SOGGA run on Zn3AgKS3O (Cm, No. 8) (remark: doubtful: it includes the strain energy of another functional's geometry) finished: energy relative to the composition-weighted average of KAgZn3O4 and KAgZn3S4 in their Cm forms = 35.14 meV atom⁻¹
PBEsol run on Zn3AgKS2O2 (Cm, No. 8) (remark: doubtful: the cell and its end members may not have kept one structure) finished: energy relative to the composition-weighted average of KAgZn3O4 and KAgZn3S4 in their Cm forms = 59.20 meV atom⁻¹